[r2SCAN+rVV10] WOCl₄/β-Si₃N₄(0001) with 6.0 NH₂ and 6.0 NH per nm², 0.67 intact molecules per nm² (remark: the gap nearly closes, so it's sensitive to the cell and method): shortest W(adsorbate)-N(surface) bond length = 2.22 Å, smallest H-acceptor separation among surface-donated N-H···O hydrogen bonds = 2.05 Å, largest W-Cl bond length change upon adsorption = 0.174 Å, largest W-O bond length change upon adsorption = 0.028 Å